Calculated properties

When cubic titanium cobalt germanide TiCo₂Ge (Fm3̄m, #225) (+2% biaxial strain in the (110) plane, other dimensions held) is calculated with r2SCAN, the density of states within about 0.2 eV of the Fermi energy is 0.207 states/eV per atom, the ⟨vF⟩ is 4.353 10⁵ m/s, the DOS spin polarization near EF is 99.53 %, the highest spin moment of any atom is 1.227 μB, the strain energy per atom is 13.46 meV/atom and the mean in-plane normal stress in the tension-positive convention is 8.376 GPa.
When SnSi3CGe3 (P3m1) is calculated with PBEsol, the density of states within about 0.2 eV of the Fermi energy is 0.067 states/eV per atom, the Voigt–Reuss–Hill shear modulus is 57.30 GPa, the Hill-averaged Young's modulus is 141.2 GPa, the C11 is 171.3 GPa, the C12 is 53.16 GPa and the C13 is 32.57 GPa.
When orthorhombic Ag-Cu-Al compound AgCuAl (Fmmm, #69) is calculated with r²SCAN+rVV10, the density of states within about 0.2 eV of the Fermi energy is 0.306 states/eV per atom.
We ran HSE06 on tetragonal Pd-Au-Al compound Pd₂AuAl₃ (P4/mmm, #123) and found that its density of states within about 0.2 eV of the Fermi energy is 0.217 states/eV per atom.
When cubic Ta-Mo-Au compound Ta₂MoAu (Fm3̄m, #225) is calculated with sX-LDA, the density of states within about 0.2 eV of the Fermi energy is 0.745 states/eV per atom and the ⟨vF⟩ is 4.260 10⁵ m/s.
We ran HSE06 on tetragonal V-Mo-Au compound V₂MoAu (P4/mmm, #123) and found that its density of states within about 0.2 eV of the Fermi energy is 0.824 states/eV per atom and its ⟨vF⟩ is 3.364 10⁵ m/s.
We ran vdW-DF-cx on cubic Cd-Au-Sn compound CdAu₂Sn (Fm3̄m, #225) and found that its density of states within about 0.2 eV of the Fermi energy is 0.373 states/eV per atom and its ⟨vF⟩ is 11.63 10⁵ m/s.
We ran r2SCAN on rhombohedral Pt-Cd compound Pt₄Cd (R3̄m, #166) and found that its density of states within about 0.2 eV of the Fermi energy is 1.143 states/eV per atom.